r2SCAN predicts that the point defect O_i (q = 0) in monoclinic La6PtSe5 (C2/m, #12) (36-atom host supercell) has a near-Fermi-level density of states (DOS, window half-width ≈ 0.4 eV) of 0.570 states/eV per atom.